Simulation summary

At the GGA-PBEsol level, Sr4CdS5 (space group I4/mmm) shows a compression modulus of 56 GPa.
According to GGA-PBEsol, ZnPbAsSb (space group Cc, monoclinic) (cell parameters taken from ZnSnAsSb) has a lowest Γ-point phonon frequency excluding acoustic modes (imaginary reported as negative) of 30.63 1/cm.
At the DSH+SOC level, CsRb5Au2Br4 (space group C2/m) (-1.5% biaxial strain in the (001) plane) shows a computed energy gap of 4.77 eV.
According to PBE0, Cu<sub>2</sub>TlAlSe<sub>4</sub> (copper thallium aluminum selenide) (space group I-42m, tetragonal) has a computed energy gap of 1.20 eV.
According to DD-RSH-CAM, InAlO<sub>3</sub> (indium aluminum oxide) (space group R3c, rhombohedral) has a computed energy gap of 5.33 eV.
According to SCAN, Li3Ta2BiO9 (space group P-3m1) (remark: doubtful: it includes the strain energy of another functional's geometry) has an E<sub>f</sub> of -2.20 eV atom⁻¹.
According to r2SCAN meta-GGA, Nd<sub>2</sub>BiO<sub>2</sub> (neodymium bismuth oxide) (space group I4/mmm, tetragonal) has an atomic volume of 22.6 Å3/atom.
According to r2SCAN meta-GGA, intermetallic LiZrPdIn (space group F-43m, cubic) has a theoretical density of 7.688 g cm⁻³, an average nearest-neighbor distance of 2.819 Å, a lattice parameter along the a axis of 6.511 Å and an average distance from the In site to its 8 nearest neighbors of 2.819 Å.
At the MACE-MPA-0 (machine-learned potential) level, Sr<sub>2</sub>Ga<sub>3</sub>Al<sub>4</sub>Si (strontium gallium aluminum silicide) (space group P-4m2, tetragonal) shows a polycrystalline shear modulus in the Voigt-Reuss-Hill approximation of 20.78 GPa, a polycrystalline Young's modulus (Hill) of 54.62 GPa, a C<sub>11</sub> of 70.26 GPa, a C<sub>12</sub> of 33.74 GPa, a C<sub>13</sub> of 39.06 GPa and a C<sub>33</sub> of 79.60 GPa.
According to DFT-LDA, WGe<sub>2</sub> (tungsten germanide) (space group I4/mmm, tetragonal) ((001) in-plane biaxial strain of +1%) has an atomic volume of 14.8 Å3/atom.
According to BLYP, CoPtSi4 (space group P4/mmm) (at 9 GPa) has a computed energy gap of 0.00 eV.
According to TM, intermetallic Hf<sub>2</sub>Pt<sub>2</sub>ZnHg (space group C2/m, monoclinic) has an atomic volume of 17.5 Å3/atom.
According to mTASK, GeSi7 (space group P-43m) (+2.4% uniaxial strain along [111]) has a computed direct gap E<sub>g</sub>,dir of 0.973 eV.
At the MACE-MPA-0 (machine-learned potential) level, SnZn<sub>4</sub>Te<sub>5</sub> (tin zinc telluride) (space group Imm2, orthorhombic) shows an E<sub>f</sub> of -0.37 eV atom⁻¹.
According to r2SCAN+rVV10, Ca<sub>3</sub>Sn<sub>2</sub>O<sub>7</sub> (calcium tin oxide) (space group Cmmm, orthorhombic) has an E<sub>f</sub> of -2.38 eV atom⁻¹.
According to SevenNet-0 (machine-learned potential), SrPt<sub>6</sub>B<sub>2</sub> (strontium platinum boride) (space group P6/mmm, hexagonal) has an atomic volume of 17.3 Å3/atom.
According to HSE06 hybrid DFT, ScInGa<sub>2</sub>N<sub>4</sub> (scandium indium gallium nitride) (space group C2/m, monoclinic) (cell parameters taken from ScInAl<sub>2</sub>N<sub>4</sub>) has a computed direct gap E<sub>g</sub>,dir of 3.320 eV.
According to MVS, Pb<sub>3</sub>GeO<sub>8</sub> (space group R-3, rhombohedral) (remark: doubtful: the gap is so narrow that the bands may be inverted) has an electron band mass of 0.13 m₀.
At the PET-OMat-S (machine-learned potential) level, NaHgI3 (space group C2/m) shows a polycrystalline shear modulus in the Voigt-Reuss-Hill approximation of 3.84 GPa, a polycrystalline Young's modulus (Hill) of 10.24 GPa, a Voigt-Reuss-Hill Poisson ratio ν<sub>VRH</sub> of 0.334, a polycrystalline P-wave velocity of 1.812 km s⁻¹, a polycrystalline shear wave velocity of 0.904 km s⁻¹ and a Debye temperature from elastic constants of 86.36 K.
At the PET-OMat-S (machine-learned potential) level, TaNbWRu3 (space group Pm) shows an E<sub>f</sub> of -0.14 eV atom⁻¹.
At the optPBE-vdW level, Pt<sub>2</sub>Ge (platinum germanide) (space group P6<sub>3</sub>/mmc, hexagonal) shows a lowest Γ-point phonon frequency excluding acoustic modes (imaginary reported as negative) of -110.8 1/cm.
At the rSCAN level, intermetallic TaNbRu<sub>2</sub> (space group P4/mmm, tetragonal) shows an E<sub>f</sub> of -0.32 eV atom⁻¹.
At the GGA-PBEsol level, Mg<sub>2</sub>SiSeS<sub>3</sub> (space group P1, triclinic) (remark: without LO-TO splitting) shows an ω<sub>max</sub>(Γ) of 514 1/cm.
At the DFT-LDA level, intermetallic CoCuPd<sub>8</sub> (space group Cmmm, orthorhombic) (pressurized to 3 GPa) shows a N(E) within ~0.2 eV of E<sub>F</sub> of 1.674 states/eV per atom, a spin polarization near the Fermi level of -34.12 % and a maximum site-projected spin moment of 2.011 Bohr magnetons.